Compound & System & Functional & Remark & Adsorption energy (negative if bound) [eV] \\
\hline
SiCl4 adsorbed on W(110), with half a layer of O in threefold hollows (2×1) & coverage 0.88 per nm², intact & vdW-DF2 & not checked against measurements; at best metastable, as a reacted form is lower in r2SCAN+rVV10 & -0.41 \\